DFT results

| Crystal | Symmetry | Theory | c44 [GPa] | Poisson's ratio (Hill) | Polycrystalline P-wave velocity [km/s] | Aggregate shear-wave velocity VS [km/s] | Debye temperature ΘD from the average sound velocity [K] |
|---|---|---|---|---|---|---|---|
| tetragonal PtCo2Al | I-4m2 | MACE-MPA-0 (machine-learned potential) | 90.13 | 0.340 | 5.143 | 2.531 | 361.9 |
| TaIrRhZn | I-4m2 | SevenNet-l3i5 (machine-learned potential) | 87.94 | 0.374 | 4.589 | 2.058 | 279.5 |